[r2SCAN] LiMgHfB6 (P-6m2, hexagonal): phonon-limited resistivity at 300 K = 15.7 μΩ cm
[r2SCAN] KCaAu10 (Pmmm, orthorhombic): phonon-limited resistivity at 300 K = 13.3 μΩ cm